| formula | space group | system | functional | remark | calculated widest gap in the density of states around E_F [eV] | calculated HOMO-LUMO gap [eV] | expt. |
|---|---|---|---|---|---|---|---|
| bixbyite In2O3 | Ia-3 | calcium on the indium site (site 1 of 2), 1/16 substitution | r2SCAN+D3(BJ) | - | 1.909 | 0.000 | undoped In2O3 (bixbyite, Ia-3): band gap = 2.9 eV (direct) |
| CsYIn2Br6 | R3 | neutral indium self-interstitial, 30 atoms/cell | LDA | doubtful: the moment doesn't fit the electron count, so bands are partly filled on this k-mesh | 2.336 | 0.000 | - |